{"formula": "KCoUTe₃", "sg": "Cmcm, orthorhombic", "xc": "r²SCAN+rVV10", "shortest Co–Te bond length [Å]": 2.60, "shortest U–Te bond length [Å]": 3.04, "shortest K–Te bond length [Å]": 3.47}
{"formula": "ZrPdGa", "sg": "P63/mmc", "xc": "r2SCAN meta-GGA", "shortest Pd–Ga bond length [Å]": 2.59, "d_NN(Zr–Zr) [Å]": 2.94}
{"formula": "YNi₄Pd₈", "sg": "I4/mmm, tetragonal", "xc": "r2SCAN meta-GGA", "d_NN(Ni–Ni) [Å]": 2.49, "shortest Ni–Pd bond length [Å]": 2.53, "shortest Y–Pd bond length [Å]": 3.02}
{"formula": "CaEuCd₂Pb₂", "sg": "P3m1, trigonal", "xc": "r2SCAN meta-GGA", "shortest Cd–Pb bond length [Å]": 2.97, "shortest Ca–Cd bond length [Å]": 3.26, "shortest Eu–Cd bond length [Å]": 3.30}
{"formula": "MnNiCuGa", "sg": "F4̄3m, cubic", "xc": "r2SCAN meta-GGA", "shortest Mn–Cu bond length [Å]": 2.53, "shortest Mn–Ni bond length [Å]": 2.53, "shortest Ni–Ga bond length [Å]": 2.53}
{"formula": "VNi₁₄Sb", "sg": "P4/mmm, tetragonal", "xc": "r2SCAN meta-GGA", "d_NN(Ni–Ni) [Å]": 2.43, "shortest Ni–Sb bond length [Å]": 2.52, "shortest V–Ni bond length [Å]": 2.52}
{"formula": "C7H7Ag2BrO8S", "sg": "P-1", "xc": "r²SCAN+rVV10", "shortest H–O bond length [Å]": 0.97, "shortest H–C bond length [Å]": 1.08, "shortest C–O bond length [Å]": 1.26, "d_NN(C–C) [Å]": 1.38, "shortest O–S bond length [Å]": 1.45, "shortest C–Br bond length [Å]": 1.89}
{"formula": "CaGd4O7", "sg": "P-1", "xc": "r2SCAN meta-GGA", "shortest Gd–O bond length [Å]": 2.15, "shortest Ca–O bond length [Å]": 2.20}
{"formula": "LaZn2Ga2", "sg": "I4/mmm", "xc": "r2SCAN meta-GGA", "d_NN(Zn–Zn) [Å]": 2.46, "shortest Zn–Ga bond length [Å]": 2.57, "shortest La–Zn bond length [Å]": 3.28}
{"formula": "TbPdTl", "sg": "P6̄2m, hexagonal", "xc": "r2SCAN meta-GGA", "shortest Pd–Tl bond length [Å]": 2.82, "shortest Tb–Pd bond length [Å]": 3.04}
{"formula": "Rb₂CeSnSe₄", "sg": "P2/m, monoclinic", "xc": "r²SCAN+rVV10", "shortest Ce–Se bond length [Å]": 2.84, "shortest Sn–Se bond length [Å]": 2.98, "shortest Rb–Se bond length [Å]": 3.38}
{"formula": "MoTe2Se2Br", "sg": "P-1", "xc": "r²SCAN+rVV10", "shortest Te–Se bond length [Å]": 2.50, "shortest Mo–Se bond length [Å]": 2.56, "shortest Te–Br bond length [Å]": 2.88}
{"formula": "Au₃In₂Si", "sg": "Cmcm, orthorhombic", "xc": "r2SCAN meta-GGA", "shortest Au–Si bond length [Å]": 2.58, "shortest Au–In bond length [Å]": 2.86}
{"formula": "LaMn₂GeN", "sg": "Cmcm, orthorhombic", "xc": "r2SCAN meta-GGA", "shortest Mn–N bond length [Å]": 1.92, "shortest Mn–Ge bond length [Å]": 2.55, "shortest La–N bond length [Å]": 2.73}
{"formula": "AlNbO₄", "sg": "C2/m, monoclinic", "xc": "r2SCAN meta-GGA", "shortest Nb–O bond length [Å]": 1.79, "shortest Al–O bond length [Å]": 1.81}
{"formula": "RaOsO₃", "sg": "P6₃/mmc, hexagonal", "xc": "r2SCAN meta-GGA", "shortest Os–O bond length [Å]": 2.02, "shortest Ra–O bond length [Å]": 2.93}